Computed values

Within RPBE//rev-vdW-DF2, H2O2* dissociation to 2 OH* on the Ir(111) surface covered with 7.8 CO per nm² (1.03 nm² cell) (remark: the layer rearranges into a higher form than its reference, and a lower one may exist; any barrier to entering the layer is left out) is found to have an energy of the transition state relative to the gas-phase reactant of 0.70 eV.
CH3CH(CH3)OH* → CH3C(CH3)OH* + H* on Rh(111) at an hfac precoverage of 1.3 nm⁻² (1.57 nm² cell, hfac: hexafluoroacetylacetonate) was studied in rev-vdW-DF2 (remark: this method missed its lab check on clean surfaces' barriers; any barrier to entering the layer is left out), where its energy of the transition state relative to the gas-phase reactant equals -0.33 eV.
Within r2SCAN+rVV10//rev-vdW-DF2, the reaction Ni(CH2CHCH2)2* → Ni(CH2CHCH2)(CH2CCH2)* + H* on Ni-terminated δ-Ni2Si(100) (axes b < a < c) precovered with 22.9 Ni per nm² (1.05 nm² cell) (remark: the same calculation in rev-vdW-DF2 missed its lab check on clean surfaces' barriers; may include the slab's own magnetism; the program warned about an electronic state; only an estimate, as no saddle converged) is found to have an energy of the transition state relative to the gas-phase reactant of -2.87 eV.
the reaction Ru(tmm)(CO)3* → Ru(tmm)(CO)2* + CO* on Al-terminated RuAl(100) precovered with 6.2 CH3 per nm² (1.61 nm² cell, tmm: trimethylenemethane) was studied in RPBE//rev-vdW-DF2 (remark: DFT didn't follow the whole path), where its energy of the transition state relative to the gas-phase reactant equals 3.92 eV and its energy of the transition state less that on the clean surface, both relative to the gas equals 3.42 eV.
bond cleavage in (CH3)2NNH2* to yield CH3N(CH2)NH2* and H* on Mo(110) with an acetylacetonate adlayer of 2.3 ligands nm⁻² (1.75 nm² cell, acac: acetylacetonate) was studied in rev-vdW-DF2 (remark: this method missed its lab check on clean surfaces' barriers; the layer has a lower arrangement that the search missed; any barrier to entering the layer is left out), where its energy of the transition state relative to the gas-phase reactant equals -0.72 eV.
the reaction Ru(C6H6)(chd)* → Ru(cyclo[CH2CHCHCHCHCH])(C6H6)* + H* on Ru(0001) precovered with 7.5 CO per nm² (1.59 nm² cell, chd: 1,3-cyclohexadiene) was studied in optB88-vdW//rev-vdW-DF2 (remark: the same calculation in rev-vdW-DF2 missed its lab check on clean surfaces' barriers; any barrier to entering the layer is left out), where its energy of the transition state relative to the gas-phase reactant equals -1.00 eV.
Ta(CH3)3Cl2(ads) → Ta(CH2)(CH3)2Cl2(ads) + H(ads) on Al-terminated Al3Ta(110) at an H precoverage of 17.2 nm⁻² (1.4 nm² cell) was studied in RPBE//rev-vdW-DF2 (remark: the surface itself rearranges; the layer rearranges into a higher form than its reference, and a lower one may exist; the search may have missed a lower arrangement of the layer; may include a further rebuilding of the surface; a lower path may have been missed), where its energy of the transition state relative to the gas-phase reactant equals 2.24 eV.
Within RPBE//rev-vdW-DF2, the reaction Cu(P(CH3)3)(Cp)* → Cu(P(CH3)3)* + (Cp)* on Al-terminated θ-CuAl2(001) precovered with 16.4 H per nm² (1.83 nm² cell) (remark: the saddle has no imaginary mode on a rigid slab; the surface itself rearranges; may include a further rebuilding of the surface; any barrier to entering the layer is left out; the top lies below the separated reactants or products) is found to have an energy of the transition state relative to the gas-phase reactant of 0.43 eV.
the reaction Al(CH3)2Cl* → Al(CH3)Cl* + CH3* on Al-terminated γ-TiAl(110) precovered with 7.3 Br per nm² (1.37 nm² cell) was studied in optB88-vdW//rev-vdW-DF2 (remark: the same calculation in rev-vdW-DF2 missed its lab check on clean surfaces' barriers; the layer has a lower arrangement that the search missed; the barrier may be too high, as the path starts above the reactants' lowest state; the surface itself rearranges; may include a further rebuilding of the surface; any barrier to entering the layer is left out), where its energy of the transition state relative to the gas-phase reactant equals -0.35 eV.
SiH2I2(ad) → SiH2I(ad) + I(ad) on Ni/Si-terminated NiSi(111) precovered with 7.8 × 10¹⁴ Ni atoms/cm² (1.16 nm² cell) was studied in r2SCAN+rVV10//rev-vdW-DF2 (remark: the same calculation in rev-vdW-DF2 missed its lab check on clean surfaces' barriers; the path may rise further; only an estimate, as no saddle converged; further bonds break past the saddle), where its energy of the transition state relative to the gas-phase reactant equals -4.17 eV.
the reaction Pt(CH3)3(Cp)* → Pt(CH3)2(Cp)* + CH3* on Si-terminated PtSi(011) (axes b < a < c) precovered with 15.8 Si per nm² (1.58 nm² cell) was studied in RPBE//rev-vdW-DF2 (remark: the surface itself rearranges; the search may have missed a lower arrangement of the layer), where its energy of the transition state relative to the gas-phase reactant equals 1.00 eV.
SiH2I2* dissociation to SiHI2* and H* on the Co/Si-terminated CoSi(100) surface at a preadsorbed I coverage of 5.1 nm⁻² (1.17 nm² cell) was studied in rev-vdW-DF2 (remark: this method missed its lab check on clean surfaces' barriers; the layer rearranges into a higher form than its reference, and a lower one may exist; the search may have missed a lower arrangement of the layer; any barrier to entering the layer is left out), where its energy of the transition state relative to the gas-phase reactant equals -0.05 eV.
Within optB88-vdW//rev-vdW-DF2, the reaction Mo(C6H6)2* → Mo(cyclo[CCHCHCHCHCH])(C6H6)* + H* on Si-terminated tetragonal MoSi2(112) precovered with 1.2 C6H6 per nm² (1.65 nm² cell) (remark: the same calculation in rev-vdW-DF2 missed its lab check on clean surfaces' barriers) is found to have an energy of the transition state relative to the gas-phase reactant of -0.01 eV.
the elementary step Si2H6* → SiH3SiH2* + H* on Mo3Si(110) (Si termination) with CO pre-adsorbed at 3.0 per nm² (1.35 nm² cell) was studied in optB88-vdW//rev-vdW-DF2 (remark: the same calculation in rev-vdW-DF2 missed its lab check on clean surfaces' barriers; the saddle has no imaginary mode on a rigid slab), where its energy of the transition state relative to the gas-phase reactant equals -1.38 eV and its energy of the transition state less that on the clean surface, both relative to the gas equals -0.12 eV.